Simulation summary

According to r²SCAN+rVV10, a free-standing Hf0.5Zr0.5O2 slab (parent phase: monoclinic P21/c, orientation: (-111), cation layers: 6) (Hf and Zr in alternate planes, bare, 1 Ca on Hf sites and 1 O vacancy per 44 Å² cell, dopants in the outermost cation layer) (remark: this method missed its lab check) has an E(Ca at site) − E(Ca at mid-film), negative if favorable of -2.195 eV per Ca.